{"compound": "RuO2", "space_group": "P4_2/mnm, no. 136", "system": "(110)-oriented surface, slab thickness = 9.5 Å", "method": "HSE06", "remark": "doubtful: it includes the strain energy of another functional's geometry", "surface energy γ [J/m2]": 1.64}
{"compound": "Mo2WPt12", "space_group": "I4/m, no. 87", "method": "r2SCAN", "crystallographic density Dx [g cm⁻³]": 19.73, "mean nearest-neighbor separation [Å]": 2.744, "unit-cell parameter a [Å]": 6.244, "c-axis length [Å]": 11.73, "mean interatomic distance between molybdenum and its 12 nearest neighbouring atoms [Å]": 2.772, "mean interatomic distance between tungsten and its 12 nearest neighbouring atoms [Å]": 2.768}
{"compound": "IrPdCuGa", "space_group": "F-43m", "system": "(110) surface, 4.2 Å film", "method": "r2SCAN", "vacuum work function [eV]": 4.97}
{"compound": "NaAuPbSe2", "space_group": "P-1, no. 2", "method": "r2SCAN+SOC", "theoretical largest Eg near the Fermi energy [eV]": 0.850, "theoretical E_gap (HOMO-LUMO) [eV]": 0.850}